Calculated properties

PET-OMat-S (machine-learned potential) predicts that Li2GaPTe (space group P4/mmm) has an E$_{f}$ of -0.48 eV atom⁻¹.
PET-OMat-S (machine-learned potential) gives Li$_{2}$ZnTiH$_{8}$ (space group P$\bar{1}$, No. 2) (remark: doubtful: it relaxed to a cell whose proportions differ from the given one's by over 8%; without LO-TO splitting) a highest optical phonon frequency at Γ of 1827 cm^-1.
PBE gives Sn$_{3}$SiGe$_{4}$ (space group P3m1, No. 156) (+1.5% biaxial strain in the (0001) plane) a lattice constant a of 4.341 angstrom, a length of lattice vector c of 14.00 angstrom, a ρ of 4.905 g cm⁻³, an average nearest-neighbor distance of 2.603 angstrom, a shortest Sn–neighbor distance in the first coordination shell of 2.621 angstrom and a first-shell Sn bond distance (max.) of 2.715 angstrom.
r2SCAN predicts that Re3P (space group I-42m) has an E$_{f}$ of -0.06 eV atom⁻¹.
HSE06 gives CaTiO$_{3}$ (space group Pm$\bar{3}$m, No. 221) (on the lattice of SrTiO3) a calculated bandgap of 3.25 eV. Experimentally, unstrained CaTiO3 (perovskite, Pnma) has a band gap of 3.56 eV.
PBE+D3(BJ) gives AuSbPI (space group Pmc21) (at 1 GPa) an atomic volume of 24.0 Å³ per atom.
PBE gives CuAlF$_{4}$ (space group R$\bar{3}$m, No. 166) a ρ of 4.204 g cm⁻³, an average nearest-neighbor distance of 1.998 angstrom, a lattice constant a of 3.620 angstrom, a length of lattice vector c of 17.38 angstrom and an average distance from the Al site to its 8 nearest neighbors of 2.042 angstrom.
PBEsol gives Si$_{2}$GeO$_{6}$ (space group C222, No. 21) (-1.5% biaxial strain in the (100) plane) an atomic volume of 14.6 Å³ per atom.
PBE predicts that InGa2N2As (space group I-4m2) has a calculated bandgap of 0.00 eV.
PBE predicts that SnO$_{2}$ (space group I4/m, No. 87) (-1.6% uniaxial strain along [001]) has an effective mass of electrons of 0.31 m_0. In experiments on unstrained SnO2 (P42/mnm), the electron mass is 0.3 m_e (density-of-states).
PBEsol predicts that HfZr$_{2}$TiO$_{8}$ (space group Pmm2, No. 25) has a calculated bandgap of 2.30 eV.
SevenNet-0 (machine-learned potential) gives Ca2FeSbO6 (space group P4/mmm) an atomic volume of 12.5 Å³ per atom.
optB86b-vdW gives VNbO$_{4}$ (space group P$\bar{4}$m2, No. 115) (on the lattice of LuNbO4) an average DOS within approximately ±0.2 eV of the Fermi level of 0.325 states/eV per atom, a spin polarisation in the vicinity of the Fermi level of 85.19 % and a maximum local spin moment of 1.688 μ_B.
HSE06@PBE predicts that α-quartz SiO2 (space group P3221) has a calculated bandgap of 7.72 eV. In the lab, it shows a band gap of 9.0 eV (quartz, approximate).
GW (G₀W₀@PBEsol) gives Ba$_{2}$ZnWO$_{6}$ (space group Fm$\bar{3}$m, No. 225) a calculated bandgap of 4.48 eV.
PBEsol predicts that Zn$_{4}$SeS$_{3}$ (space group P$\bar{4}$3m, No. 215) has a calculated direct gap E$_{g}$,dir of 1.789 eV.
r2SCAN gives Cu$_{3}$In (space group Pm$\bar{3}$m, No. 221) an average DOS within approximately ±0.2 eV of the Fermi level of 0.274 states/eV per atom and a Fermi-surface average of v$_{F}$ of 12.24 10⁵ m/s.
vdW-DF-cx predicts that InGaSe$_{2}$ (space group P6$_{3}$mc, No. 186) (remark: without LO-TO splitting) has a highest optical phonon frequency at Γ of 268 cm^-1.
PBEsol gives cubic CaRuO$_{3}$ (remark: not the ground state; doubtful) a maximum local spin moment of 0.949 μ_B.
PBEsol gives HfNiSi (space group F-43m) (+3% biaxial strain in the (001) plane) (remark: doubtful) a low-frequency dielectric constant of 25.2.
PBE predicts that PtIrNiAl (space group R3m, No. 160) has a calculated bandgap of 0.00 eV.
PBEsol predicts that Zr$_{6}$AlSb (space group C2/m, No. 12) has an atomic volume of 21.1 Å³ per atom.
PBEsol+D3(BJ) predicts that AgSbTe$_{2}$ (space group R$\bar{3}$m, No. 166) (remark: doubtful: it includes the strain energy of another functional's geometry) has an E$_{f}$ of -0.02 eV atom⁻¹. In the lab, AgSbTe2 (Fm-3m) shows a formation enthalpy of -44.5 kJ/mol (298 K, EMF).
SevenNet-0+D3(BJ) (machine-learned potential) gives Hg$_{2}$ClI (space group I4mm, No. 107) (remark: without LO-TO splitting) a highest optical phonon frequency at Γ of 231 cm^-1.
PBE+D3(BJ) predicts that WS2 (space group P63/mmc) (+1.5% uniaxial strain along [1-100], other dimensions held) has an average nearest-neighbor distance of 2.409 angstrom, a shortest W–neighbor distance in the first coordination shell of 2.409 angstrom and a first-shell W bond distance (max.) of 2.419 angstrom.
rSCAN gives a free-standing 2D crystal of PbZrBr$_{6}$ (-1.5% biaxial strain in its plane) a valence band maximum below the vacuum level of 7.27 eV.
MACE-MPA-0 (machine-learned potential) gives Sc2GaAlO6 (space group Cm) (-1% uniaxial strain along [100]) a strain energy per atom of 0.454 meV per atom and a longitudinal stress in uniaxial tension (+) or compression (−) of -1.314 GPa.
CHGNet 0.3.0 (machine-learned potential) gives Sr$_{2}$TiCoO$_{6}$ (space group P4/mmm, No. 123) (+1.5% uniaxial strain along [001]) an atomic volume of 11.9 Å³ per atom.
LDA gives Co$_{3}$NiSi$_{8}$ (space group C2/m, No. 12) (remark: doubtful: it includes the strain energy of another functional's geometry) an E$_{f}$ of -0.60 eV atom⁻¹.
PBEsol+U gives CuMgO2 (space group P-6m2) (biaxial ε∥ = +1%, (0001) plane) an average DOS within approximately ±0.2 eV of the Fermi level of 0.331 states/eV per atom, a Fermi-surface average of v$_{F}$ of 3.406 10⁵ m/s, a strain energy per atom of 1.618 meV per atom and a mean biaxial stress (tension positive) of 2.421 GPa.
PBEsol gives MgZnO$_{2}$ (space group R$\bar{3}$m, No. 166) (remark: doubtful: it includes the strain energy of another functional's geometry) an E − E(Cmmm, form 1) of -28.40 meV per atom.
PBE gives Au2GePSb (space group Amm2) a calculated bandgap of 0.00 eV.